Compound  Symmetry  Method  Result
Pt3PO4F3  R3  MACE-MPA-0 (machine-learned potential)  elastic stiffness constant C44 26.47 GPa; isotropic Poisson ratio (VRH) 0.259; polycrystalline longitudinal sound velocity 2.733 km/s; polycrystalline transverse sound velocity 1.560 km/s; Debye temperature from elastic wave velocities 199.4 K
Co2FePt4  #166  PET-OMat-S (machine-learned potential)  elastic stiffness constant C44 68.67 GPa
Ge3C  P-6m2  GFN1-xTB (tight binding)  elastic stiffness constant C44 23.34 GPa
GaN6Sc2Y3  #156  PET-OMat-S (machine-learned potential)  elastic stiffness constant C44 77.23 GPa
CsRbCl2  P4/mmm  SevenNet-l3i5+D3(BJ) (machine-learned potential)  elastic stiffness constant C44 8.16 GPa; isotropic Poisson ratio (VRH) 0.261; polycrystalline longitudinal sound velocity 2.988 km/s; polycrystalline transverse sound velocity 1.700 km/s; Debye temperature from elastic wave velocities 175.2 K
HgZn3Te4  P3m1  Stillinger-Weber (force field)  elastic stiffness constant C44 15.73 GPa; isotropic Poisson ratio (VRH) 0.334; polycrystalline longitudinal sound velocity 3.416 km/s; polycrystalline transverse sound velocity 1.707 km/s; Debye temperature from elastic wave velocities 184.3 K
Co3GeSi2Zr3  #189  SevenNet-0 (machine-learned potential)  elastic stiffness constant C44 74.84 GPa; isotropic Poisson ratio (VRH) 0.344; polycrystalline longitudinal sound velocity 5.689 km/s; polycrystalline transverse sound velocity 2.771 km/s; Debye temperature from elastic wave velocities 374.2 K
PtAg  P4/mmm  PET-OMAD-S (machine-learned potential)  elastic stiffness constant C44 61.91 GPa
Zr2Nb3N5  R-3m  PET-MAD-S 1.6 (machine-learned potential)  elastic stiffness constant C44 160.3 GPa; isotropic Poisson ratio (VRH) 0.321; polycrystalline longitudinal sound velocity 6.791 km/s; polycrystalline transverse sound velocity 3.491 km/s; Debye temperature from elastic wave velocities 518.1 K
AuNi3  #166  EAM (force field)  elastic stiffness constant C44 39.16 GPa; isotropic Poisson ratio (VRH) 0.360; polycrystalline longitudinal sound velocity 3.907 km/s; polycrystalline transverse sound velocity 1.827 km/s; Debye temperature from elastic wave velocities 262.1 K
ordered Sn0.2Si0.8C  #160  SevenNet-l3i5+D3(BJ) (machine-learned potential)  elastic stiffness constant C44 96.49 GPa; isotropic Poisson ratio (VRH) 0.278; Vickers hardness (empirical model) 17.08 GPa; polycrystalline longitudinal sound velocity 9.312 km/s; polycrystalline transverse sound velocity 5.161 km/s; Debye temperature from elastic wave velocities 760.9 K
ordered Hf2.5Zr0.5CN2  #164  MACE-MPA-0 (machine-learned potential)  elastic stiffness constant C44 166.7 GPa
CuAu-I ordered In0.5Ga0.5As  -  DFT-PBE  elastic stiffness constant C44 39.65 GPa
L10 AuCu  -  EAM (force field)  elastic stiffness constant C44 60.36 GPa; isotropic Poisson ratio (VRH) 0.375; polycrystalline longitudinal sound velocity 3.348 km/s; polycrystalline transverse sound velocity 1.495 km/s; Debye temperature from elastic wave velocities 206.3 K
AlAuGa  #216  DFT-r2SCAN  elastic stiffness constant C44 43.41 GPa; isotropic Poisson ratio (VRH) 0.369; polycrystalline longitudinal sound velocity 4.160 km/s; polycrystalline transverse sound velocity 1.893 km/s; Debye temperature from elastic wave velocities 240.9 K
Cu2MgPbTe4  #82  PET-MAD-S 1.6 (machine-learned potential)  elastic stiffness constant C44 18.44 GPa; isotropic Poisson ratio (VRH) 0.365; polycrystalline longitudinal sound velocity 3.179 km/s; polycrystalline transverse sound velocity 1.464 km/s; Debye temperature from elastic wave velocities 156.3 K